Relaxed structures from a DFT study of Sc on Al's site next to interstitial H in AlN (P63mc)

They can include metastable forms and reference structures, such as a clean host or a free molecule. Learned potentials proposed many of the starting structures, and made any amorphous part.

A periodic cell (Al79HN80Sc, charge -1), relaxed in HSE06:
161
Lattice="-12.4285 0 0 6.2142 -5.3817 9.9579 -1.5536 13.4542 0" pbc="T T T"
Al -9.305 1.694 0.035
Al -3.105 1.797 -0.001
Al -10.863 4.463 0.001
Al -7.765 4.467 0.005
Al -9.311 7.148 0.006
Al -7.781 9.885 0
Al -9.404 12.619 0.033
Al -6.24 12.564 0.004
H -9.317 0.002 0.601
N -4.654 -0.893 1.905
N -1.561 -0.897 1.901
N -6.209 1.793 1.899
N -3.103 1.794 1.902
N 0.004 1.798 1.901
N -10.878 4.49 1.906
N -7.759 4.494 1.909
N -4.658 4.483 1.903
N -1.554 4.487 1.9
N -9.319 7.169 1.907
N -6.211 7.175 1.9
N -3.111 7.169 1.9
N 0 7.176 1.896
N -10.872 9.867 1.893
N -7.764 9.862 1.906
N -4.663 9.867 1.9
N -1.559 9.859 1.899
N -7.731 -0.91 1.961
N -9.313 1.835 1.964
N -10.901 -0.912 2.062
Al -10.863 0.906 2.524
Al -7.768 0.896 2.506
Al -4.66 0.897 2.491
Al -1.547 0.895 2.489
Al -9.319 3.608 2.503
Al -6.215 3.582 2.485
Al -3.102 3.586 2.486
Al 0.001 3.59 2.492
Al -10.879 6.28 2.489
Al -7.762 6.281 2.495
Al -4.664 6.276 2.49
Al -1.552 6.279 2.484
Al -9.322 8.97 2.483
Al -6.214 8.966 2.488
Al -3.109 8.966 2.48
Al 0.002 8.974 2.481
Al -1.575 11.649 2.519
Al -10.862 11.666 2.521
Al -7.75 11.657 2.5
Al -4.662 11.664 2.486
N -9.31 -1.803 4.42
N -6.201 -1.793 4.4
N -3.108 -1.79 4.383
N -0.022 -1.802 4.416
N -7.764 0.901 4.409
N -4.658 0.896 4.394
N -1.551 0.895 4.393
N 1.55 0.915 4.424
N -9.324 3.605 4.406
N -6.217 3.581 4.382
N -3.1 3.583 4.383
N -0.004 3.592 4.396
N -7.765 6.282 4.398
N -4.665 6.275 4.392
N -1.551 6.277 4.379
N 1.547 6.281 4.389
N -9.326 8.967 4.379
N -6.214 8.965 4.391
N -3.105 8.968 4.373
N 0.002 8.968 4.382
Al -7.76 -0.898 4.982
Al -4.654 -0.901 4.989
Al -1.561 -0.9 4.994
Al 1.549 -0.898 4.96
Al -9.319 1.805 4.983
Al -6.211 1.791 4.985
Al -3.104 1.79 4.98
Al -0.005 1.799 4.992
Al -7.765 4.484 4.978
Al -4.66 4.469 4.959
Al -1.556 4.49 4.984
Al 1.55 4.491 4.987
Al -9.327 7.178 4.973
Al -6.214 7.175 4.996
Al -3.102 7.177 4.961
Al -0.005 7.178 4.98
Al -7.776 9.869 4.963
Al -4.654 9.87 4.962
Al -1.551 9.863 4.974
Al 1.554 9.861 4.986
N -6.24 -3.574 6.844
N -3.092 -3.582 6.843
N -4.659 4.449 6.841
N -3.097 7.183 6.841
N 0.019 -3.583 6.858
N 3.106 -3.59 6.882
N -7.769 -0.892 6.882
N -4.653 -0.906 6.89
N -1.556 -0.9 6.891
N 1.554 -0.894 6.873
N -6.21 1.785 6.885
N -3.103 1.783 6.878
N -0.007 1.799 6.891
N 3.106 1.797 6.884
N -7.767 4.471 6.87
N -1.56 4.491 6.885
N 1.547 4.488 6.887
N -9.336 7.179 6.866
N -6.214 7.175 6.911
N -0.009 7.176 6.879
Al -4.625 6.242 7.419
Al -6.223 9.018 7.421
Al -3.09 8.978 7.442
Al -6.218 -1.791 7.469
Al -3.101 -1.812 7.499
Al 0.005 -1.795 7.464
Al 3.105 -1.792 7.461
Al -7.77 0.899 7.468
Al -4.656 0.887 7.475
Al -1.554 0.889 7.478
Al 1.552 0.897 7.463
Al -6.212 3.582 7.465
Al -3.106 3.576 7.47
Al -0.008 3.594 7.478
Al 3.102 3.588 7.472
Al -7.796 6.264 7.463
Al -1.569 6.291 7.494
Al 1.542 6.284 7.474
Al 0 8.97 7.471
Al 3.107 8.97 7.467
N -1.471 -4.437 9.3
N -4.718 -4.286 9.257
N -4.522 6.126 9.255
N -7.898 6.206 9.328
N 1.57 -4.479 9.369
N 4.654 -4.482 9.369
N -6.238 -1.753 9.367
N -3.091 -1.815 9.394
N 0.016 -1.783 9.367
N 3.106 -1.789 9.367
N -4.657 0.885 9.374
N -1.546 0.881 9.375
N 1.548 0.896 9.367
N 4.651 0.906 9.369
N -3.084 3.539 9.369
N -6.22 3.573 9.367
N -0.01 3.591 9.375
N 3.083 3.567 9.371
N -1.573 6.3 9.389
N 1.517 6.282 9.371
Al 0.021 -3.576 9.947
Al -6.238 -3.54 9.947
Al -4.633 4.435 9.943
Sc -6.137 7.221 9.91
Al 1.555 -0.893 9.956
Al 4.65 -0.881 9.957
Al -6.214 1.784 9.954
Al -0.004 1.794 9.956
Al 3.096 1.789 9.956
Al 1.542 4.489 9.955
Al 4.636 4.465 9.951
Al 3.075 7.166 9.954

A periodic cell (Al79HN80Sc, charge +1), relaxed in HSE06:
161
Lattice="-12.4285 0 0 6.2142 -5.3817 9.9579 -1.5536 13.4542 0" pbc="T T T"
Al -9.316 1.787 0
Al -6.212 1.795 0.003
Al -3.114 1.788 0
Al -4.666 4.484 -0.001
Al -7.76 9.867 0
Al -4.669 9.868 0
Al -9.316 12.567 0.005
Al -6.216 12.559 0.004
Al -3.112 12.567 0.003
H 0.001 5.884 1.478
N 0 6.864 1.781
N -10.875 -0.904 1.899
N -7.754 -0.878 1.904
N -4.662 -0.89 1.903
N -1.566 -0.879 1.9
N -9.317 1.784 1.903
N -6.211 1.802 1.905
N -3.114 1.79 1.902
N 0 1.786 1.899
N -10.866 4.462 1.895
N -7.768 4.486 1.904
N -4.66 4.489 1.904
N -1.562 4.463 1.895
N -9.309 7.184 1.899
N -6.214 7.18 1.899
N -3.119 7.185 1.898
N -10.768 9.921 1.859
N -7.745 9.872 1.898
N -4.684 9.873 1.897
N -1.66 9.921 1.859
Sc 0 8.902 2.384
Al -10.874 0.89 2.488
Al -7.757 0.904 2.496
Al -4.666 0.897 2.495
Al -1.56 0.901 2.49
Al -9.306 3.564 2.49
Al -6.213 3.589 2.495
Al -3.124 3.567 2.491
Al 0.001 3.557 2.5
Al -10.74 6.208 2.549
Al -1.688 6.209 2.549
Al -7.748 6.277 2.492
Al -4.68 6.279 2.493
Al -9.275 8.987 2.495
Al -6.214 8.973 2.495
Al -3.153 8.988 2.495
Al -10.854 11.687 2.489
Al -7.762 11.665 2.488
Al -4.666 11.667 2.488
Al -1.575 11.687 2.489
N -9.322 -1.797 4.388
N -6.214 -1.796 4.389
N -3.106 -1.794 4.388
N -0.001 -1.797 4.388
N -7.765 0.9 4.401
N -4.664 0.899 4.4
N -1.553 0.898 4.389
N 1.552 0.894 4.386
N -9.322 3.589 4.39
N -6.214 3.59 4.4
N -3.108 3.59 4.391
N 0 3.587 4.392
N -7.769 6.279 4.392
N -4.66 6.28 4.392
N -1.559 6.278 4.404
N 1.559 6.278 4.404
N -0.001 8.949 4.443
N -9.317 8.969 4.391
N -6.214 8.969 4.393
N -3.111 8.97 4.39
Al -7.767 -0.902 4.975
Al -4.66 -0.902 4.974
Al -1.555 -0.897 4.978
Al 1.552 -0.9 4.977
Al -9.326 1.79 4.974
Al -6.214 1.797 4.989
Al -3.104 1.792 4.975
Al 0 1.786 4.981
Al -7.768 4.485 4.984
Al -4.661 4.486 4.984
Al -1.554 4.472 4.994
Al 1.554 4.472 4.994
Al -9.31 7.185 4.997
Al -6.214 7.179 4.982
Al -3.118 7.185 4.997
Al 0 7.161 5.023
Al -7.764 9.869 4.984
Al -4.664 9.87 4.983
Al -1.561 9.869 4.992
Al 1.56 9.867 4.991
N -6.214 -3.59 6.883
N -3.106 -3.591 6.88
N -0.003 -3.587 6.887
N 3.109 -3.59 6.886
N -7.77 -0.906 6.875
N -4.658 -0.907 6.874
N -1.552 -0.898 6.878
N 1.552 -0.899 6.877
N -6.214 1.799 6.911
N -3.099 1.794 6.872
N 0 1.793 6.879
N 3.099 1.793 6.871
N -7.769 4.487 6.89
N -4.659 4.488 6.89
N -1.552 4.485 6.882
N 1.552 4.485 6.882
N -9.325 7.178 6.885
N -6.214 7.178 6.877
N -3.103 7.178 6.885
N 0 7.164 6.901
Al -7.788 0.884 7.438
Al -4.641 0.884 7.438
Al -6.214 -1.797 7.463
Al -3.101 -1.8 7.463
Al 0 -1.794 7.471
Al 3.101 -1.799 7.465
Al -1.549 0.894 7.466
Al 1.549 0.893 7.465
Al -6.214 3.606 7.469
Al -3.101 3.584 7.462
Al 0 3.584 7.471
Al 3.1 3.584 7.461
Al -7.768 6.29 7.465
Al -4.66 6.29 7.466
Al -1.557 6.275 7.484
Al 1.557 6.276 7.483
Al -6.213 8.971 7.47
Al -3.106 8.972 7.476
Al -0.002 8.969 7.469
Al 3.107 8.973 7.475
N -4.642 0.882 9.341
N 4.641 0.883 9.341
N -4.66 -4.481 9.371
N -1.55 -4.482 9.372
N 1.55 -4.486 9.369
N 4.658 -4.478 9.372
N -6.215 -1.791 9.37
N -3.097 -1.802 9.365
N 0 -1.793 9.371
N 3.096 -1.8 9.366
N -1.551 0.894 9.369
N 1.551 0.895 9.368
N -6.214 3.602 9.42
N -3.096 3.582 9.357
N 0 3.585 9.366
N 3.095 3.582 9.357
N -7.771 6.297 9.358
N -4.657 6.296 9.359
N -1.555 6.277 9.377
N 1.554 6.279 9.377
Al -6.214 1.776 9.766
Al -4.643 -0.918 9.934
Al 4.643 -0.918 9.935
Al -3.098 1.793 9.944
Al 3.098 1.794 9.944
Al -4.617 4.516 9.931
Al 4.617 4.516 9.931
Al -6.215 -3.591 9.956
Al -1.549 -0.9 9.957
Al 0 1.794 9.953
Al -6.214 7.181 9.956

A periodic cell (Al79HN80Sc, net moment 1 μB), relaxed in HSE06:
161
Lattice="-12.4285 0 0 6.2142 -5.3817 9.9579 -1.5536 13.4542 0" pbc="T T T"
Al -12.429 1.799 0.002
Al -9.316 1.785 0.002
Al -3.11 1.797 -0.001
Al -4.665 4.486 0
Al -10.842 9.883 0.003
Al -7.76 9.86 0.004
Al -4.657 9.859 0.017
Al -12.431 12.559 0
Al -9.319 12.556 0.008
Al -6.212 12.556 0.002
Al -3.109 12.567 0.005
H -0.085 5.84 1.482
N 0.082 6.825 1.7
N -1.69 9.974 1.823
N -10.874 -0.896 1.9
N -7.755 -0.886 1.905
N -4.655 -0.893 1.903
N -1.57 -0.862 1.901
N -9.313 1.779 1.903
N -6.21 1.795 1.902
N -3.109 1.813 1.902
N -0.001 1.8 1.901
N -10.849 4.445 1.893
N -7.765 4.48 1.903
N -4.667 4.481 1.902
N -1.551 4.533 1.917
N -9.294 7.177 1.892
N -6.223 7.173 1.898
N -3.182 7.163 1.857
N -10.77 9.904 1.868
N -7.739 9.864 1.901
N -4.665 9.858 1.912
Sc -0.112 8.846 2.43
Al -10.874 0.894 2.486
Al -7.756 0.893 2.491
Al -4.656 0.9 2.488
Al -1.561 0.913 2.488
Al -9.302 3.558 2.49
Al -6.21 3.581 2.491
Al -3.105 3.605 2.489
Al -0.006 3.582 2.5
Al -10.74 6.206 2.518
Al -7.75 6.274 2.492
Al -4.689 6.27 2.488
Al -3.095 8.948 2.506
Al -9.29 8.985 2.49
Al -6.204 8.967 2.494
Al -10.86 11.659 2.484
Al -7.761 11.658 2.483
Al -4.656 11.654 2.485
Al -1.578 11.695 2.484
Al -1.649 6.383 2.586
N -9.318 -1.793 4.388
N -6.213 -1.798 4.385
N -3.105 -1.795 4.388
N -0.004 -1.797 4.389
N -7.763 0.9 4.396
N -4.662 0.897 4.394
N -1.552 0.899 4.386
N 1.552 0.893 4.385
N -9.322 3.589 4.389
N -6.214 3.589 4.395
N -3.11 3.587 4.39
N 0 3.585 4.394
N -7.773 6.278 4.393
N -4.664 6.278 4.392
N 1.547 6.284 4.387
N -9.315 8.97 4.394
N -6.217 8.967 4.395
N -3.121 8.969 4.416
N -1.573 6.254 4.46
N 0.008 8.972 4.52
Al -7.766 -0.902 4.969
Al -4.66 -0.905 4.966
Al -1.554 -0.898 4.975
Al 1.553 -0.906 4.972
Al -9.325 1.789 4.968
Al -6.212 1.796 4.982
Al -3.103 1.794 4.967
Al 0.002 1.789 4.976
Al -7.768 4.485 4.979
Al -4.659 4.487 4.981
Al -1.558 4.465 5
Al 1.549 4.481 4.984
Al -9.322 7.186 4.988
Al -6.216 7.178 4.98
Al -3.12 7.182 5.012
Al -0.019 7.174 5.024
Al -7.765 9.866 4.982
Al -4.666 9.868 4.984
Al -1.564 9.864 5.008
Al 1.563 9.873 4.999
N -6.213 -3.588 6.884
N -3.11 -3.591 6.886
N -0.011 -3.584 6.906
N 3.12 -3.581 6.901
N -7.766 -0.903 6.868
N -4.658 -0.911 6.865
N -1.552 -0.897 6.876
N 1.554 -0.903 6.874
N -6.209 1.798 6.897
N -3.095 1.794 6.86
N 0.002 1.793 6.873
N 3.1 1.792 6.862
N -7.768 4.487 6.882
N -4.659 4.485 6.885
N -1.551 4.472 6.895
N 1.551 4.486 6.875
N -9.329 7.179 6.881
N -6.214 7.178 6.876
N -3.11 7.175 6.902
N 0.001 7.159 6.914
Al -7.783 0.887 7.433
Al -4.634 0.881 7.422
Al -6.215 -1.794 7.465
Al -3.101 -1.8 7.461
Al 0 -1.793 7.473
Al 3.108 -1.792 7.471
Al -1.547 0.895 7.461
Al 1.549 0.89 7.455
Al -6.214 3.604 7.467
Al -3.103 3.581 7.466
Al 0.004 3.583 7.475
Al 3.1 3.583 7.453
Al -7.771 6.291 7.457
Al -4.664 6.283 7.474
Al -1.557 6.268 7.483
Al 1.556 6.273 7.487
Al -6.215 8.971 7.472
Al -3.111 8.97 7.482
Al 0.002 8.97 7.46
Al 3.109 8.973 7.478
N -4.619 0.873 9.308
N 1.545 0.888 9.349
N 4.647 0.891 9.326
N 3.095 3.58 9.34
N -7.771 6.304 9.344
N -4.661 -4.48 9.373
N -1.551 -4.488 9.378
N 1.556 -4.486 9.37
N 4.661 -4.476 9.374
N -6.217 -1.783 9.373
N -3.093 -1.805 9.363
N 0.002 -1.795 9.373
N 3.103 -1.789 9.373
N -1.545 0.891 9.362
N -6.217 3.598 9.4
N -3.098 3.578 9.358
N 0.006 3.583 9.37
N -4.663 6.287 9.366
N -1.554 6.273 9.381
N 1.559 6.273 9.382
Al -6.19 1.767 9.76
Al -4.638 -0.914 9.935
Al -3.093 1.79 9.941
Al 3.092 1.789 9.932
Al 4.617 4.519 9.922
Al 0.004 -3.591 9.957
Al -1.547 -0.9 9.956
Al 4.645 -0.893 9.957
Al 0.004 1.791 9.955

A periodic cell (Al79HN80Sc, charge +1), relaxed in HSE06:
161
Lattice="-12.4285 0 0 6.2142 -5.3817 9.9579 -1.5536 13.4542 0" pbc="T T T"
Al -7.75 4.498 0.006
Al -4.66 4.482 0.006
Al -9.306 7.158 0.002
Al -6.209 7.176 0.005
Al -3.12 7.158 0.006
H -10.005 -0.395 1.433
N -7.774 -0.901 1.898
N -4.651 -0.889 1.898
N -1.532 -0.886 1.881
N -10.775 -0.84 1.948
N -9.328 1.79 1.896
N -6.216 1.791 1.897
N -3.106 1.797 1.893
N -0.009 1.815 1.898
N -10.873 4.483 1.894
N -7.759 4.487 1.908
N -4.658 4.489 1.909
N -1.557 4.494 1.897
N -9.309 7.163 1.906
N -6.208 7.179 1.91
N -3.107 7.179 1.909
N 0.004 7.176 1.893
N -10.861 9.849 1.895
N -7.758 9.868 1.905
N -4.654 9.874 1.902
N -1.534 9.878 1.88
Al -7.761 0.902 2.497
Al -4.657 0.903 2.488
Al -1.558 0.91 2.486
Al -9.316 3.601 2.485
Al -6.208 3.585 2.488
Al -3.104 3.591 2.487
Al -0.009 3.615 2.491
Al -10.873 6.277 2.482
Al -7.754 6.279 2.503
Al -4.661 6.282 2.504
Al -1.552 6.283 2.485
Al -9.302 8.951 2.486
Al -6.204 8.969 2.499
Al -3.102 8.974 2.481
Al 0.009 8.959 2.485
Al -1.573 11.648 2.47
Al -7.748 11.664 2.486
Al -4.654 11.667 2.483
Al -10.903 1.023 2.573
Al -10.78 11.574 2.573
N 0.031 -1.777 4.35
N -9.304 -1.802 4.425
N -6.206 -1.784 4.382
N -3.09 -1.782 4.378
N -7.768 0.898 4.391
N -4.655 0.9 4.386
N -1.545 0.904 4.382
N 1.551 0.916 4.424
N -9.324 3.586 4.38
N -6.209 3.582 4.383
N -3.099 3.587 4.384
N 0.001 3.593 4.389
N -7.757 6.282 4.417
N -4.662 6.286 4.417
N -1.548 6.281 4.381
N 1.552 6.278 4.379
N -9.318 8.974 4.381
N -6.206 8.968 4.413
N -3.09 8.983 4.376
N 0.009 8.974 4.382
Al -7.749 -0.888 4.997
Al -4.648 -0.891 4.975
Al -1.538 -0.886 4.969
Al 1.568 -0.888 4.993
Al -9.31 1.803 4.997
Al -6.207 1.792 4.979
Al -3.102 1.795 4.976
Al -0.011 1.811 5.002
Al -7.765 4.469 4.962
Al -4.654 4.473 4.966
Al -1.553 4.49 4.978
Al 1.555 4.488 4.977
Al -9.331 7.18 4.961
Al -6.21 7.179 5.018
Al -3.091 7.187 4.963
Al 0.002 7.176 4.971
Al -7.77 9.877 4.966
Al -4.641 9.88 4.963
Al -1.539 9.875 4.97
Al 1.56 9.852 5.001
N -6.229 -3.568 6.858
N -3.083 -3.568 6.857
N 0.008 -3.577 6.869
N 3.108 -3.586 6.889
N -7.766 -0.889 6.885
N -4.652 -0.896 6.875
N -1.534 -0.892 6.866
N 1.557 -0.896 6.881
N -6.21 1.788 6.878
N -3.098 1.786 6.874
N 0.002 1.799 6.889
N 3.107 1.787 6.884
N -7.773 4.451 6.853
N -4.651 4.46 6.86
N -1.551 4.487 6.878
N 1.555 4.486 6.877
N -9.349 7.188 6.851
N -3.084 7.189 6.858
N -0.002 7.183 6.868
N -6.22 7.174 6.996
Al -7.847 6.231 7.4
Al -4.593 6.242 7.421
Al -6.21 9.05 7.421
Al -6.213 -1.777 7.467
Al -3.09 -1.775 7.461
Al 0.007 -1.79 7.474
Al 3.111 -1.79 7.472
Al -7.766 0.902 7.475
Al -4.653 0.898 7.466
Al -1.546 0.897 7.472
Al 1.553 0.896 7.475
Al -6.21 3.58 7.455
Al -3.094 3.574 7.466
Al 0.001 3.591 7.474
Al 3.096 3.574 7.469
Al -1.542 6.28 7.463
Al 1.538 6.28 7.461
Al -3.097 8.977 7.457
Al 0 8.972 7.466
Al 3.108 8.974 7.461
N -4.66 -4.315 9.311
N -4.521 6.195 9.311
N 4.471 6.167 9.285
N -1.556 -4.485 9.365
N 1.553 -4.481 9.366
N 4.668 -4.483 9.365
N -6.226 -1.756 9.364
N -3.086 -1.755 9.363
N 0.004 -1.796 9.373
N 3.108 -1.789 9.37
N -4.655 0.904 9.366
N -1.539 0.896 9.37
N 1.548 0.886 9.373
N 4.657 0.908 9.372
N -6.211 3.594 9.361
N -3.082 3.557 9.368
N 0.002 3.583 9.372
N 3.078 3.551 9.368
N -1.528 6.274 9.365
N 1.516 6.275 9.361
Sc -6.266 7.149 9.631
Al -6.231 -3.533 9.95
Al -3.088 -3.534 9.941
Al -4.657 -0.886 9.95
Al -4.625 4.443 9.947
Al 4.625 4.429 9.936
Al -3.061 7.167 9.943
Al 3.046 7.172 9.937
Al 0.003 -3.586 9.956
Al 3.105 -3.582 9.951
Al 4.653 -0.879 9.956
Al -6.211 1.793 9.951
Al -1.543 4.479 9.956
Al 1.546 4.482 9.954
Al -0.004 7.183 9.956

A periodic cell (Al79HN80Sc, net moment 1 μB), relaxed in HSE06:
161
Lattice="-12.4285 0 0 6.2142 -5.3817 9.9579 -1.5536 13.4542 0" pbc="T T T"
Al -7.756 4.491 0.002
Al -4.661 4.482 -0.001
Al -9.311 7.158 0.002
Al -6.212 7.175 0
Al -3.12 7.163 0.001
Al -6.219 12.561 0.001
H -9.321 0.003 0.865
N -7.753 -0.901 1.919
N -4.658 -0.894 1.901
N -1.557 -0.898 1.897
N -9.316 1.81 1.919
N -6.211 1.793 1.897
N -3.105 1.793 1.897
N 0.001 1.799 1.898
N -10.876 4.487 1.897
N -7.762 4.49 1.905
N -4.659 4.484 1.902
N -1.555 4.486 1.898
N -9.318 7.17 1.904
N -6.212 7.175 1.903
N -3.111 7.17 1.903
N 0 7.176 1.896
N -10.872 9.864 1.895
N -7.764 9.864 1.902
N -4.663 9.866 1.901
N -1.557 9.861 1.896
N -10.883 -0.902 2.017
Al -10.88 0.913 2.522
Al -7.757 0.903 2.504
Al -4.657 0.898 2.489
Al -1.552 0.897 2.487
Al -9.32 3.607 2.493
Al -6.212 3.586 2.486
Al -3.104 3.587 2.485
Al -0.001 3.593 2.49
Al -10.877 6.28 2.485
Al -7.762 6.281 2.496
Al -4.664 6.276 2.495
Al -1.553 6.279 2.485
Al -9.319 8.966 2.485
Al -6.213 8.965 2.492
Al -3.11 8.965 2.484
Al 0 8.97 2.484
Al -10.864 11.648 2.522
Al -1.575 11.647 2.513
Al -7.752 11.655 2.494
Al -4.662 11.662 2.488
N -9.311 -1.801 4.412
N -6.21 -1.79 4.389
N -3.107 -1.789 4.385
N -0.012 -1.8 4.406
N -7.767 0.899 4.397
N -4.659 0.897 4.389
N -1.551 0.897 4.388
N 1.552 0.91 4.412
N -9.324 3.592 4.39
N -6.215 3.582 4.382
N -3.103 3.584 4.383
N -0.001 3.59 4.39
N -7.764 6.28 4.401
N -4.665 6.277 4.4
N -1.551 6.277 4.382
N 1.55 6.278 4.383
N -9.324 8.969 4.381
N -6.214 8.966 4.399
N -3.105 8.969 4.38
N 0.001 8.97 4.385
Al -7.763 -0.896 4.986
Al -4.658 -0.896 4.98
Al -1.557 -0.895 4.985
Al 1.552 -0.898 4.969
Al -9.32 1.799 4.986
Al -6.211 1.792 4.982
Al -3.104 1.792 4.976
Al -0.004 1.799 4.988
Al -7.766 4.478 4.972
Al -4.659 4.473 4.966
Al -1.554 4.486 4.977
Al 1.551 4.487 4.98
Al -9.328 7.177 4.968
Al -6.214 7.175 5
Al -3.101 7.177 4.965
Al -0.001 7.176 4.974
Al -7.775 9.87 4.968
Al -4.654 9.872 4.966
Al -1.553 9.862 4.98
Al 1.554 9.861 4.986
N -6.232 -3.575 6.857
N -3.093 -3.577 6.857
N 0.006 -3.588 6.875
N 3.105 -3.59 6.883
N -7.77 -0.892 6.881
N -4.659 -0.899 6.88
N -1.551 -0.894 6.881
N 1.553 -0.898 6.874
N -6.213 1.789 6.881
N -3.104 1.786 6.875
N -0.002 1.796 6.884
N 3.106 1.792 6.881
N -7.771 4.466 6.864
N -4.657 4.46 6.856
N -1.555 4.485 6.878
N 1.552 4.485 6.879
N -9.337 7.181 6.861
N -6.215 7.175 6.93
N -3.093 7.181 6.855
N -0.002 7.177 6.872
Al -7.808 6.255 7.441
Al -4.623 6.25 7.428
Al -6.217 9.017 7.43
Al -6.219 -1.786 7.467
Al -3.102 -1.789 7.471
Al 0.002 -1.794 7.464
Al 3.105 -1.792 7.464
Al -7.77 0.899 7.47
Al -4.658 0.896 7.469
Al -1.551 0.896 7.472
Al 1.551 0.894 7.465
Al -6.214 3.584 7.463
Al -3.102 3.577 7.466
Al -0.001 3.588 7.471
Al 3.101 3.581 7.469
Al -1.551 6.28 7.468
Al 1.545 6.279 7.466
Al -3.102 8.971 7.451
Al 0 8.968 7.468
Al 3.106 8.97 7.464
N -1.534 -4.473 9.346
N -4.678 -4.31 9.296
N -7.91 6.196 9.315
N -4.523 6.176 9.295
N 1.557 -4.483 9.368
N 4.661 -4.485 9.368
N -6.231 -1.758 9.365
N -3.092 -1.769 9.371
N 0.004 -1.794 9.368
N 3.105 -1.792 9.367
N -4.659 0.899 9.369
N -1.544 0.894 9.37
N 1.548 0.888 9.367
N 4.654 0.905 9.37
N -6.217 3.587 9.366
N -3.085 3.553 9.366
N -0.001 3.584 9.369
N 3.083 3.56 9.368
N -1.536 6.278 9.368
N 1.524 6.275 9.365
Al -4.631 4.442 9.949
Sc -6.207 7.181 9.874
Al -3.095 -3.564 9.951
Al 0.008 -3.584 9.953
Al 3.107 -3.585 9.954
Al -6.234 -3.54 9.952
Al -4.66 -0.894 9.953
Al 4.65 -0.883 9.956
Al -6.216 1.792 9.954
Al 4.629 4.45 9.951
Al -1.551 4.482 9.954
Al 1.546 4.483 9.955
Al -3.087 7.174 9.951
Al 3.065 7.167 9.952
